DFT results

amorphous InGaZnO4 bearing OH, reconstructed and then loaded with 1.7 HCl per square nanometre, recoil ejection of Cl from the surface, outermost Cl atom with 1 Cl-Ga bond to the surface, recoil along the outward surface normal, 1.16 nm² cell, 0 K by r2SCAN molecular dynamics (remark: not checked against measurements; a learned potential made the glass) -> threshold recoil energy Eth 5.18 eV, minimum recoil energy for ejection over the removal energy at frozen geometry 1.13
initially bare Al(110), then modified (added O: 4.4 per nm²), recoil ejection of O from the surface, kick along the outward normal to the O atom, which has 2 O-Al bonds to the surface and is outermost, 0.90 nm² cell at 0 K by r2SCAN molecular dynamics (remark: this method missed its lab check on differences between elements' cohesive energies) -> threshold recoil energy Eth 10.4 eV, minimum recoil energy for ejection over the removal energy at frozen geometry 1.22
reconstructed amorphous Al2O3 with F, recoil ejection of AlF from the surface, whole AlF group kicked away from the surface along its normal, ligands shared with neighbours included, 3 Al-O and 1 F-Al surface bonds, Al 2.74 Å below the topmost atom, 1.11 nm² slab cell at 0 K by r2SCAN molecular dynamics (remark: not checked against measurements; a weaker kick sends it skimming sideways, and might free it in the end; a learned potential made the glass; the threshold for a recoil of one of its atoms alone could be quite different) -> Eth for ejection of Al as AlFO 19.9 eV
(100) face of Si0.5Ge0.5, 2×1 reconstructed and covered with one hydrogen per dimer atom, after gaining 3.3 HCl units per square nanometer, recoil ejection of Cl from the surface, outermost Cl atom with 1 Cl-Si bond to the surface, recoil along the outward surface normal, 1.22 nm² cell, 0 K by r2SCAN molecular dynamics (remark: not checked against measurements) -> Eth for ejection of Cl as Cl3Si 4.19 eV
surface obtained by adding 5.1 F atoms per nm² to bare Mo(100), recoil ejection of MoF from the surface, kick along the outward normal to the group MoF as a whole with ligands that it shared with its neighbours, which has 9 Mo-Mo and 1 F-Mo bonds to the surface and whose Mo lies 1.48 Å below the highest atom, 0.79 nm² cell at 0 K by r2SCAN molecular dynamics (remark: this method missed its lab check on differences between elements' cohesive energies; r2SCAN probably overstates the slab's magnetism; the threshold for a recoil of one of its atoms alone could be quite different) -> threshold recoil energy Eth 7.14 eV, minimum recoil energy for ejection over the removal energy at frozen geometry 1.01
H-modified Si(100) (8.5 H atoms/nm² added to the clean p(2×2) buckled-dimer surface), recoil ejection of SiH2 from the surface, T = 0 K, supercell area 1.18 nm², outward normal recoil of the whole SiH2 species, with its Si atom 1.28 Å deeper than the topmost atom and 2 Si–Si bonds to the surface by r2SCAN molecular dynamics (remark: this method missed its lab check on differences between elements' cohesive energies; the threshold for a recoil of one of its atoms alone could be quite different) -> threshold recoil energy Eth 6.14 eV, minimum recoil energy for ejection over the removal energy at frozen geometry 1.21
hydroxylated β-Ga2O3(010), with 5.8 terminal OH and 5.8 bridging OH per nm², recoil ejection of H from the surface, outermost H atom with 1 H-O bond to the surface, recoil along the outward surface normal, 1.37 nm² cell, 0 K by r2SCAN molecular dynamics (remark: not checked against measurements) -> threshold recoil energy Eth 5.55 eV, minimum recoil energy for ejection over the removal energy at frozen geometry 1.03
fluorinated anatase TiO2(001), with 4.7 terminal F per nm², recoil ejection of O from the surface, PKA: O with 3 O–Ti bonds to the surface, depth from topmost atom: 1.90 Å, direction: outward normal, cell: 1.28 nm², temperature: 0 K by r2SCAN molecular dynamics (remark: not checked against measurements) -> threshold recoil energy Eth 13.2 eV, minimum recoil energy for ejection over the removal energy at frozen geometry 1.54